## bare Ge(100) p(2×2) surface with tilted dimers, surface Ge atom (bonded to 3 Ge, and to C of the adsorbate; 0.5 Å below the adsorbate-free surface's top heavy atom) beside intact adsorbed hexafluorobutadiene, coverage 0.78 per nm²
r2SCAN+rVV10 results
shortest bond length Ge-Ge: 2.44 Å
longest bond length Ge-Ge: 2.51 Å
bond length Ge-C (to the adsorbate): 2.03 Å